According to r2SCAN ΔSCF on r2SCAN+rVV10 geometries, a surface Zn atom (bonded to 4 O; 1.3 Å below the adsorbate-free surface's top heavy atom) beside the adsorbed product of the step OH* + N2H4 → NHNH2* + H2O on hydroxylated wz-ZnO(0001) (5.6 μ-OH nm⁻²) (θ = 0.92 nm⁻²) (remark: the slab has an unscreened polarization field; the slab's own field lowers the top's lines by roughly 0.2 eV against the substrate's; the product may have lower forms) has a ΔBE(Zn 2p3/2) vs. the substrate peak of 0.70 eV and an initial-state Zn 2p3/2 chemical shift referenced to the substrate signal of 0.50 eV.